Calculated properties

formula	case	theory	remark	C_Q (e²qQ/h) of ¹¹⁵In [MHz]
amorphous InGaZnO4 of low density (5.24 g/cm³)	In atom (bonded to 4 O and 1 H; to 5 O without the defect; 2.09 Å from the defect) at interstitial H (charge -1; as H on metal; nearest metals In at 1.9 Å, In at 2.1 Å, Ga at 3.1 Å, Ga at 3.1 Å and Zn at 3.4 Å)	HSE06 on r2SCAN geometries	such values missed their lab check, which had only other elements; a learned potential made the glass; usually not the lowest form at this charge	-242